Calculated properties

Formula	Space group	Method	Result
LuInGa2O6	Pbca	r2SCAN meta-GGA	volume per atom 13.0 Å³ per atom
ZnCrF4	P-1	r2SCAN+U	ΔEf -2.65 eV/atom